DFT results

When PdNiIn₃ in P3m1 (+1.5% strain along [112̄0], no Poisson relaxation) is calculated with DFT-PBEsol, the nearest-neighbor distance averaged over all atoms is 2.683 Å, the shortest center-to-vertex distance in the Ni coordination polyhedron is 2.649 Å and the maximum distance from Ni to its first-shell neighbors is 3.036 Å.